[r2SCAN+rVV10] hcp Y, (10-10) slab, 9.3 Å film: density of states within about 0.2 eV of the Fermi level = 1.791 states/eV per atom
[r2SCAN] PtPdGeSi in Pmc21, (010) surface, 6.2 Å film: density of states within about 0.2 eV of the Fermi level = 0.498 states/eV per atom
[LDA] CoPd5I2 in I4/mmm, sheet, 1 layer: density of states within about 0.2 eV of the Fermi level = 1.482 states/eV per atom, spin polarisation near the Fermi level = -62.26 %, largest spin moment on one atom = 2.290 μB
[r2SCAN+D3(BJ)] NbMoSe4 in Cm: density of states within about 0.2 eV of the Fermi level = 0.541 states/eV per atom
[r2SCAN] NaFeO2 in R-3m, (11-20) surface, 7.1 Å film: density of states within about 0.2 eV of the Fermi level = 0.288 states/eV per atom, spin polarisation near the Fermi level = 92.59 %, largest spin moment on one atom = 3.667 μB
[PBE] TiCoSi in Pnma, (001) slab, 13.8 Å film: density of states within about 0.2 eV of the Fermi level = 1.069 states/eV per atom
[r2SCAN] MnP-type PdSn, (100) slab, 12.3 Å film (remark: doubtful): density of states within about 0.2 eV of the Fermi level = 0.360 states/eV per atom
[PW91] rock-salt TiN in Fm-3m, (001) surface, 12.7 Å film: density of states within about 0.2 eV of the Fermi level = 0.375 states/eV per atom
[LDA] Ge5Si2C3 in R3m, (11-20) surface, 3.5 Å film: density of states within about 0.2 eV of the Fermi level = 0.378 states/eV per atom
[PBE] ordered Hf0.5Zr0.5C in P4/mmm, (110) slab, 11.6 Å film: density of states within about 0.2 eV of the Fermi level = 0.159 states/eV per atom
[PBEsol] AlRhCo2 in Pmmm, (110) surface, 6.3 Å film: density of states within about 0.2 eV of the Fermi level = 1.239 states/eV per atom, spin polarisation near the Fermi level = -47.08 %, largest spin moment on one atom = 1.451 μB
[revPBE] Pt2Si in I4/mmm, (101) surface, 9.9 Å film: density of states within about 0.2 eV of the Fermi level = 0.350 states/eV per atom
[vdW-DF-cx] VSe2 in P-3m1, sheet, 4 layers (remark: not the ground state): density of states within about 0.2 eV of the Fermi level = 0.778 states/eV per atom, spin polarisation near the Fermi level = -0.30 %, largest spin moment on one atom = 0.109 μB
[vdW-DF-cx] PtNiZn2 in Pmmm: density of states within about 0.2 eV of the Fermi level = 0.252 states/eV per atom
[revPBE] Ge3C in P-6m2, (11-20) surface, 3.6 Å film (remark: doubtful): density of states within about 0.2 eV of the Fermi level = 0.387 states/eV per atom
[PBE] MoAg in P2_1/m, (010) slab, 10.2 Å film: density of states within about 0.2 eV of the Fermi level = 0.647 states/eV per atom